HgCd2O3 (R-3m) by r2SCAN → Δa/a (%) per 1% ΔV/V 0.46, % change in c per 1% change in cell volume 0.08